DFT results

Within r²SCAN+D4, C6H2F4 in P21/c is found to have a bulk modulus B of 11 GPa.

Ta2Cr in I4/mmm was studied in r²SCAN+rVV10, where its bulk modulus B equals 215 GPa.

monoclinic CuVP2O8 in P21/m, monoclinic was studied in r²SCAN+U, where its bulk modulus B equals 55 GPa.

orthorhombic PbHgLu in Cmmm, orthorhombic was studied in r²SCAN, where its bulk modulus B equals 62 GPa.

orthorhombic AlDy3S6 in Cmc21, orthorhombic was studied in r²SCAN, where its bulk modulus B equals 72 GPa.

Within r²SCAN+U, monoclinic tungsten pentoxide in P2/m, monoclinic is found to have a bulk modulus B of 213 GPa.

tetragonal InAgGeSe4 in I-4, tetragonal was studied in r²SCAN+rVV10, where its bulk modulus B equals 37 GPa.

monoclinic Mg2SbN3 in C2/m, monoclinic was studied in r²SCAN, where its bulk modulus B equals 168 GPa.

tetragonal La4SbTe2 in I-42d, tetragonal was studied in PBEsol, where its bulk modulus B equals 64 GPa.

Within r²SCAN, orthorhombic Ir2Fe in Immm, orthorhombic is found to have a bulk modulus B of 279 GPa.

AcPd2Bi2 in P21/m was studied in r²SCAN+rVV10, where its bulk modulus B equals 87 GPa.

Within r²SCAN, monoclinic Hf5MgN6 in C2/m, monoclinic is found to have a bulk modulus B of 261 GPa.

monoclinic MnNaCl4 in P2/c, monoclinic was studied in r²SCAN+rVV10, where its bulk modulus B equals 27 GPa.

pyrochlore Lu2V2O7 in Fd-3m was studied in r²SCAN+U, where its bulk modulus B equals 219 GPa.

lithium niobite (LiNbO2) was studied in r²SCAN, where its bulk modulus B equals 167 GPa.

Within r²SCAN+rVV10, KNa2GdBr6 in R3 is found to have a bulk modulus B of 20 GPa.